First-principles data

With r2SCAN+D4, we obtain for Nb$_{2}$SbS$_{10}$ (No. 18) a formation energy of -0.58 eV/atom.